Computed values

[HSE06] CoAu₅ (space group P4/mmm), (110) slab, 8.1 Å film (remark: doubtful: the cells may be in different spin or electronic states, so their differences needn't come from the stated change): magnetic moment = 0.34 μB per atom
[vdW-DF-cx] NiCuF₆ (space group R3̄), (112̄0) slab, 9.7 Å film: magnetic moment = 0.20 μB per atom